Computed values

a free-standing (111) film of 4 cation layers cut from monoclinic (P21/c) Hf0.5Zr0.5O2, Hf and Zr in alternate planes, bare
functional: r2SCAN+rVV10
remark: not checked against measurements
average cation Bader charge in cation layer 1 from the surface (averaged over both surfaces): 2.63 e
average cation Bader charge in cation layer 2 from the surface (averaged over both surfaces): 2.66 e

vacuum-separated ZrO2 (110) slab containing 6 cation planes and constructed from the tetragonal structure (space group P42/nmc), indexed in a 3.6 × 3.6 × 5.2 Å basis, double-sided H2O adsorption, 3 per side per 26 Å² cell
functional: r2SCAN+rVV10
remark: not checked against measurements
average cation Bader charge in cation layer 1 from the surface (averaged over both surfaces): 2.72 e
average cation Bader charge in cation layer 2 from the surface (averaged over both surfaces): 2.68 e
average cation Bader charge in cation layer 3 from the surface (averaged over both surfaces): 2.69 e